DFT results

Q: What does RPBE + dilute-defect thermodynamics give for NbSi2 [P6222] (0.2 at.% excess Nb) (remark: the same calculation in r2SCAN missed its lab check on diffusion in compounds)?
A: The Q_eff(V_Si, ⟂ c, 300 °C) = E_f + Em is 1.66 eV and the Q_eff (E_f + Em) for diffusion via Si interstitials, ⊥ c, 300 °C is 4.70 eV.

Q: What does RPBE + dilute-defect thermodynamics give for ZrSi (zirconium monosilicide) [Cmcm] (0.2 at% Si above stoichiometry) (remark: the same calculation in r2SCAN missed its lab check on diffusion in compounds)?
A: The Q_eff (Si vacancy, ∥ c, 300 °C), formation plus migration is 4.25 eV, the Ea = E_f + Em for diffusion along [001] mediated by Zr antisite-vacancy pairs at 300 °C, effective value is 12.14 eV, the effective Ea of diffusion by the divacancy mechanism at 300 °C, c direction, sum of formation and migration energies is 5.54 eV and the c-axis effective activation energy for diffusion mediated by Si interstitials at 300 °C, E_f + Em is 4.75 eV.

Task: estimate the RPBE + dilute-defect thermodynamics result for Pt2Si [I4/mmm] (0.2 at.% excess Si) (remark: the same calculation in r2SCAN missed its lab check on diffusion in compounds; a lower path may exist).
Answer: Q_eff(V_Si, ⟂ c, 300 °C) = E_f + Em 5.41 eV, Arrhenius activation energy of D⊥c for the Pt antisite-vacancy pair at 300 °C, including defect formation and migration 10.06 eV and Arrhenius activation energy of D⊥c for the Si antisite-vacancy pair at 300 °C, including defect formation and migration 0.63 eV

Task: estimate the PBEsol + dilute-defect thermodynamics result for Ta2Si (ditantalum silicide) [I4/mcm] (0.2 at% Ta above stoichiometry) (remark: the same calculation in r2SCAN missed its lab check on diffusion in compounds).
Answer: Q_eff (Si vacancy, ∥ c, 300 °C), formation plus migration 1.93 eV, Q_eff (Ta vacancy, ∥ c, 300 °C), formation plus migration 6.77 eV, Ea = E_f + Em for diffusion along [001] mediated by Ta antisite-vacancy pairs at 300 °C, effective value 2.32 eV, effective Ea of diffusion by the divacancy mechanism at 300 °C, c direction, sum of formation and migration energies 4.88 eV, c-axis effective activation energy for diffusion mediated by Si interstitials at 300 °C, E_f + Em 8.10 eV and c-axis effective activation energy for diffusion mediated by Ta interstitials at 300 °C, E_f + Em 7.44 eV

Task: estimate the RPBE + dilute-defect thermodynamics result for TiSi2 [Fddd] (0.2 at.% excess Si, with a the shortest axis and c the longest) (remark: the same calculation in r2SCAN missed its lab check on diffusion in compounds).
Answer: sum of effective vacancy formation and migration energies for Si vacancy diffusion along b at 300 °C 3.69 eV, sum of effective vacancy formation and migration energies for Ti vacancy diffusion along b at 300 °C 4.00 eV, apparent activation energy for b-axis diffusion at 300 °C, Si interstitial mechanism, formation plus migration 1.70 eV and apparent activation energy for b-axis diffusion at 300 °C, Ti interstitial mechanism, formation plus migration 6.62 eV

Q: What does RPBE + dilute-defect thermodynamics give for NiSi (nickel monosilicide) [Pnma] (0.2 at% Ni above stoichiometry) (remark: the same calculation in r2SCAN missed its lab check on diffusion in compounds)?
A: The effective activation energy for Si vacancy-mediated diffusion along the a axis at 300 °C (formation + migration) is 1.90 eV, the effective activation energy for divacancy-mediated diffusion along the a axis at 300 °C (formation + migration) is 3.06 eV, the Q_eff (E_f + Em) for diffusion via Ni interstitials, ∥ a, 300 °C is 2.31 eV and the Q_eff (E_f + Em) for diffusion via Si interstitials, ∥ a, 300 °C is 4.91 eV.

Q: What does RPBE + dilute-defect thermodynamics give for PdSi (palladium monosilicide) [Pnma] (0.2 at% Pd above stoichiometry) (remark: the same calculation in r2SCAN missed its lab check on diffusion in compounds)?
A: The Q_eff (Si vacancy, ∥ c, 300 °C), formation plus migration is 1.02 eV, the c-axis effective activation energy for diffusion mediated by Pd interstitials at 300 °C, E_f + Em is 2.57 eV and the c-axis effective activation energy for diffusion mediated by Si interstitials at 300 °C, E_f + Em is 3.68 eV.